When In5P4As (R3m, #160) (+4.5% shear strain between [0001] and [1-100]) is calculated with r²SCAN, the orientationally averaged effective hole mass (harmonic average) is 0.146 mₑ, the energy difference ΔE with respect to the unstrained lattice is 4.568 meV atom⁻¹ and the stress in shear is 1.242 GPa.
When silver tantalate (R-3c, #167) (-1.5% uniaxial strain along [0001]) is calculated with HSE06, the calculated minimum direct energy gap is 3.326 eV.
We ran LAK on Ge5Si3 (R3m) (+1.5% uniaxial strain along [0001]) and found that its calculated minimum direct energy gap is 1.200 eV.
When MoTa5C3N3 (P3m1, #156) (-1% uniaxial strain along [11-20]) is calculated with PBEsol, the volume is 10 A^3/atom.
When Mo4NbTa (F-43m, #216) is calculated with SevenNet-0 (machine-learned potential), the K0 is 203 GPa.
We ran GLLB-SC on tungsten(VI) chloride (Im-3m, #229) (+1% biaxial strain in the (001) plane, other dimensions held) and found that its calculated band-gap energy is 3.3 eV.
When GaIn3As2Sb2 (R3m, #160) is calculated with PET-OMat-S (machine-learned potential) (remark: without LO-TO splitting), the top zone-centre optical mode is 203 cm-1.
We ran PET-MAD-S 1.6 (machine-learned potential) on wurtzite CdSe (P63mc) (-0.8% biaxial strain in the (0001) plane) and found that its lowest optical phonon frequency at Γ (imaginary shown as negative) is 38.08 cm-1.
When Ca2BrI3 (P3m1, #156) (on the lattice of Pb2BrI3) is calculated with PBE+D3(BJ), the calculated minimum direct energy gap is 4.096 eV.
We ran PBE on ZnPtZr6 (Pm-3, #200) and found that its mean density of states in a window of roughly ±0.2 eV centred on EF is 1.264 states/eV per atom.
When Co2EuC2 (I4/mcm, #140) is calculated with PBE+U, the maximum site-projected spin moment is 6.690 μ_B.
We ran HSE06@PBE on AlB7N8 (Cmm2, #35) (-1.5% uniaxial strain along [100]) and found that its calculated minimum direct energy gap is 5.483 eV.
When TaHfN (Pmn2_1, #31) (Pmn21 order with 42% unlike pairs) is calculated with r²SCAN, the calculated band-gap energy is 0.0 eV.
When Al2RhOs (Fm-3m, #225) is calculated with PET-OMat-S (machine-learned potential), the K0 is 213 GPa.
When Nb3Ta3CN5 (Cm, #8) (-1.6% biaxial strain in the (001) plane) is calculated with MACE-MPA-0 (machine-learned potential), the energy difference ΔE with respect to the unstrained lattice is 11.14 meV atom⁻¹ and the mean in-plane stress (negative in compression) is -10.54 GPa.
We ran PBE+U on rutile-type nickelous fluoride (-2.4% biaxial strain in the (001) plane) and found that its maximum site-projected spin moment is 1.869 μ_B, its energy difference ΔE with respect to the unstrained lattice is 7.775 meV atom⁻¹ and its mean in-plane stress (negative in compression) is -4.266 GPa. In the lab, unstrained NiF2 (tetragonal, P42/mnm) shows an ordered moment of 2 μB (for Ni, 23 K).